Calculated properties

Crystal, System, Method, Remark, Passivation reaction energy (negative if exothermic) exchanging atoms with rhombohedral Sb and Si (Fermi level at mid-gap of Si0.75Ge0.25) [eV]
Si dangling bond (backed by two Ge and one O) with Sb in place of the Si near the interface of HfO2/SiO2 on Si0.75Ge0.25(001) strained to Si, "0.4 Å into the Si0.75Ge0.25 from interface 4, lower (001) face of Si0.75Ge0.25 against SiO2", DFT-HSE06, one site in one model; not checked against measurements, -0.06